InGa5P3SbAs2 in Pm | DFT-PBEsol (remark: doubtful: the gap is so narrow that the bands may be inverted) | mean electron effective mass 0.04 m_e